{"formula": "ordered Sc0.5In0.5N", "sg": "P4/mmm", "xc": "GGA-PBEsol", "bulk modulus [GPa]": 194}